Calculated properties

Within r²SCAN+rVV10, potassium sodium iodide (K2NaI3) (Immm) is found to have an electric field gradient V_zz at K of 0.24 ×10²¹ V/m², an asymmetry parameter of the electric field gradient at K of 0.13, a size of the K NMR quadrupolar coupling C_Q of 0.353 MHz, a highest ν_NQR(K) of 0.177 MHz, an electric field gradient V_zz at Na of 0.28 ×10²¹ V/m² and an asymmetry parameter of the electric field gradient at Na of 0.59.